When a neutral Si vacancy (site 3 of 5) in Pt₅PdGeSi₅ (P4mm) (48-atom simulation cell) is calculated with r2SCAN, the density of states within about 0.4 eV of the Fermi level is 0.151 states/eV per atom.